| Compound | Space group | System | Method | Result |
|---|---|---|---|---|
| Sc4BaSi3 | P4/mmm | Mn-on-Sc substitution, 12.5% Mn | PBE | density of states N(E) averaged over approximately EF ± 0.4 eV 0.825 states/eV per atom; spin polarization near the Fermi level 0.26 %; M_tot per cell 2.941 μB; largest atomic spin magnetic moment 3.640 μB |
| AuCu2Bi3 | P-3m1 | Li substituting for Cu (next to 2 Au and 6 Bi), 25% Li | PBEsol | density of states N(E) averaged over approximately EF ± 0.4 eV 0.441 states/eV per atom |
| Ca2Cu6P5 | I4/mmm | Te substituting for P (site 1 of 3), 10% Te | PBEsol | density of states N(E) averaged over approximately EF ± 0.4 eV 0.308 states/eV per atom |
| W2C | Pbcn | - | LDA | density of states N(E) averaged over approximately EF ± 0.4 eV 0.472 states/eV per atom |
| SnTi2N3Br | P4/mmm | neutral vacancy on the N sublattice (5-fold site), 28-atom cell | revPBE | density of states N(E) averaged over approximately EF ± 0.4 eV 0.451 states/eV per atom |
| AlCuAg | Imm2 | neutral vacancy on the Al sublattice, 27-atom cell | LDA | density of states N(E) averaged over approximately EF ± 0.4 eV 0.262 states/eV per atom |
| Al4CuNiPt2 | Amm2 | - | PBEsol | density of states N(E) averaged over approximately EF ± 0.4 eV 0.297 states/eV per atom |
| Pd2SrGe2 | I4/mmm | La-on-Sr substitution, 1 in 5 | SCAN | density of states N(E) averaged over approximately EF ± 0.4 eV 0.530 states/eV per atom |
| Ni2LuB2C | I4/mmm | - | r²SCAN | density of states N(E) averaged over approximately EF ± 0.4 eV 0.367 states/eV per atom |
| Nb2CP MAX phase | - | N-on-C substitution, 1 in 8 | PBEsol | density of states N(E) averaged over approximately EF ± 0.4 eV 0.357 states/eV per atom |
| IrCu2Al3 | Cmmm | - | LDA | density of states N(E) averaged over approximately EF ± 0.4 eV 0.250 states/eV per atom |
| Pt4Te7S | P3 | Se substituting for Te (site 2 of 3), 1 in 21 | optB88-vdW | density of states N(E) averaged over approximately EF ± 0.4 eV 0.372 states/eV per atom |